HISS gives a Si dangling bond (backed by three O) with added F near the interface of nitrided SiO2 on Si0.75Ge0.25(110) strained to Si (6.1 Å deep in a-SiO2, measured from interface 1) (remark: one site in one model; the site was built around H, so may be tight; a lower structure may be missing; not checked against measurements) a dissociation energy for release of a free F atom, defect charge q = 0 in both initial and final states of 7.08 eV, an energy cost of removing the bound F as a free atom with the Fermi energy at the valence band edge Ev of Si0.75Ge0.25 of 6.78 eV, a F binding energy Eb (free-atom reference, positive if bound, EF at Si0.75Ge0.25 midgap) of 7.08 eV and a BE w.r.t. free F atom (positive = bound, EF at Si0.75Ge0.25 CB edge) of 7.08 eV.

HISS gives a Si dangling bond (backed by two O and one Si) with added F near the interface of SiO2 on Si(001) (model 2) (0.9 Å deep in a-SiO2, measured from interface 1) (remark: one site in one model; a nearby site is lower; a lower state of another sort isn't counted; the site was built around H, so may be tight; a lower structure may be missing; not checked against measurements) a dissociation energy for release of a free F atom, defect charge q = 0 in both initial and final states of 6.55 eV.

hybrid DFT (HSE06) gives an O vacancy with added F near the interface of orthorhombic Hf0.5Zr0.5O2(100) on amorphous Al2O3 (0.7 Å into the amorphous Al2O3 from interface 1) (remark: one site in one model; a lower structure may be missing; not checked against measurements) a binding energy (positive if bound) relative to a free F atom (Fermi level at the VBM of orthorhombic Hf0.5Zr0.5O2) of 2.39 eV and a binding energy (positive if bound) relative to a free F atom (Fermi level at mid-gap of orthorhombic Hf0.5Zr0.5O2) of 5.17 eV.

hybrid DFT (HSE06) predicts that an oxygen vacancy with F added, close to the interface between Al2O3 and 4H-SiC(0001) (0.8 Å deep in amorphous Al2O3 measured from interface 1, Al2O3 on the (0001) Si face of 4H-SiC) (remark: one site in one model; not checked against measurements) has a dissociation energy for release of a free F atom, defect charge q = +1 in both initial and final states of 6.69 eV.

DFT (r2SCAN) gives C_O-F complex near the a-HfO2/a-InGaZnO4 interface (0.9 Å deep in a-InGaZnO4, measured from interface 1) (remark: one site in one model; includes a wider rearrangement of the stack; not checked against measurements) a dissociation energy for release of a free F atom, defect charge q = +2 in both initial and final states of 3.32 eV, a dissociation energy for release of a free F atom, defect charge q = +1 in both initial and final states of 5.48 eV and a dissociation energy for release of a free F atom, defect charge q = 0 in both initial and final states of 3.49 eV.

HISS predicts that V_S + F near the interface of amorphous HfO2 on single-layer MoS2 (1.5 Å from interface 1, on the MoS2 monolayer side) (remark: one site in one model; a nearby site is lower; a lower state of another sort isn't counted; a broken-symmetry spin state; not checked against measurements) has a dissociation energy for release of a free F atom, defect charge q = -1 in both initial and final states of 3.51 eV.

hybrid DFT (HSE06) gives a Ga dangling bond with three N back-bonds plus an added F atom near the interface between Si3N4 and the polar faces of Al0.25Ga0.75N (cation-polar (0001) Al0.25Ga0.75N/Si3N4 interface #1, site 0.6 Å into Al0.25Ga0.75N) (remark: one site in one model; the defect moves or rebonds away from this site; the site was built around H, so may be tight; a lower structure may be missing; the passivant also bonds to other atoms; not checked against measurements) a BE w.r.t. free F atom (positive = bound, EF at Al0.25Ga0.75N CB edge) of 4.85 eV.

HSE06+D3(BJ) predicts that V_O+F near the a-Al2O3/SnO(001) interface (at a depth of 2.7 Å in the SnO from interface 1) (remark: one site in one model; includes a wider rearrangement of the stack; a lower state of another sort isn't counted; not checked against measurements) has an energy cost of removing the bound F as a free atom with the Fermi energy at the valence band edge Ev of SnO of 3.44 eV, a F binding energy Eb (free-atom reference, positive if bound, EF at SnO midgap) of 3.56 eV and a BE w.r.t. free F atom (positive = bound, EF at SnO CB edge) of 3.68 eV.

hybrid DFT (HSE06) predicts that a C dangling bond (backed by three Si) with added F near the interface of SiO2 on the polar faces of 4H-SiC (model 3) (0.9 Å into the 4H-SiC from interface 2, the C face, (000-1), of 4H-SiC against SiO2) (remark: one site in one model; the site was built around H, so may be tight; a lower structure may be missing; not checked against measurements) has a dissociation energy for release of a free F atom, defect charge q = 0 in both initial and final states of 3.41 eV, an energy gained on binding a free F atom with the Fermi level at the top of the 4H-SiC valence band of 3.41 eV, an Eb vs. free F atom (EF = Ev + Eg/2 in 4H-SiC, > 0 if bound) of 3.41 eV and a F removal energy referenced to the free atom at EF = Ev + Eg of 4H-SiC (positive if bound) of 2.24 eV.

HISS gives V_O with added F near the a-ZrO2/a-Al2O3 interface (0.6 Å deep in a-ZrO2, measured from interface 1) (remark: one site in one model; a lower structure may be missing; not checked against measurements) a binding energy of F relative to a free F atom (positive if bound), Fermi level at the VBM of amorphous ZrO2 of 1.85 eV and a binding energy of F relative to a free F atom (positive if bound), Fermi level at midgap of amorphous ZrO2 of 4.78 eV.

hybrid DFT (HSE06) gives an As vacancy with extra F near the Ga-terminated GaAs(001)/Al2O3 interface (d = 1.7 Å into GaAs, measured from interface 1 (Al2O3 on the upper, cation-terminated (001) face of GaAs)) (remark: one site in one model; includes a wider rearrangement of the stack; its depth differs with its charge; not checked against measurements) a dissociation energy for release of a free F atom, defect charge q = -1 in both initial and final states of 4.55 eV.

DFT (r2SCAN) gives the F-decorated V_O near the interface between the (001) face of monoclinic HfO2 and amorphous SiO2 (distance to interface 1 = 2.5 Å, in m-HfO2) (remark: one site in one model; not checked against measurements) a dissociation energy for release of a free F atom, defect charge q = +1 in both initial and final states of 6.96 eV, a binding energy (positive if bound) relative to a free F atom (Fermi level at the VBM of monoclinic HfO2) of 4.15 eV, a binding energy (positive if bound) relative to a free F atom (Fermi level at mid-gap of monoclinic HfO2) of 6.44 eV and a binding energy (positive if bound) relative to a free F atom (Fermi level at the CBM of monoclinic HfO2) of 4.80 eV.

HISS predicts that a nitrogen dangling bond with two Si neighbours and one Ga neighbour plus an added F atom, near the interface of Si3N4 grown on the polar faces of GaN (1.4 Å from the Ga-face GaN (0001) interface (interface 1) into the amorphous Si3N4) (remark: one site in one model; the site was built around H, so may be tight; a lower structure may be missing; not checked against measurements) has a F binding energy Eb (free-atom reference, positive if bound, EF at GaN midgap) of 1.07 eV and a BE w.r.t. free F atom (positive = bound, EF at GaN CB edge) of -0.96 eV.

HISS predicts that an N dangling bond (backed by three Ga) with added F near the interface of Al2O3 on GaN(0001) (1.3 Å into the GaN from interface 2, the N face, (000-1), of GaN against Al2O3) (remark: one site in one model; the site was built around H, so may be tight; a lower structure may be missing; the passivant doesn't stay bonded at the defect; the defect moves or rebonds away from this site; not checked against measurements) has a dissociation energy for release of a free F atom, defect charge q = -1 in both initial and final states of 2.67 eV and a F binding energy Eb (free-atom reference, positive if bound, EF at GaN midgap) of 2.67 eV.

hybrid DFT (HSE06) predicts that N on O's site with added F near the interface of amorphous SiO2 on amorphous InGaZnO4 (6.5 Å into the amorphous InGaZnO4 from interface 1) (remark: one site in one model; includes a wider rearrangement of the stack; an unsure charge correction; not checked against measurements) has a dissociation energy for release of a free F atom, defect charge q = +4 in both initial and final states of 3.10 eV, a dissociation energy for release of a free F atom, defect charge q = +3 in both initial and final states of 3.87 eV and a dissociation energy for release of a free F atom, defect charge q = +2 in both initial and final states of 3.46 eV.

DFT (r2SCAN) predicts that V_O+F near the SiO2/relaxed Si0.25Ge0.75(001) interface (0.0 Å deep in a-SiO2, measured from interface 1) (remark: one site in one model; not checked against measurements) has an energy cost of removing the bound F as a free atom with the Fermi energy at the valence band edge Ev of Si0.25Ge0.75 of 4.15 eV.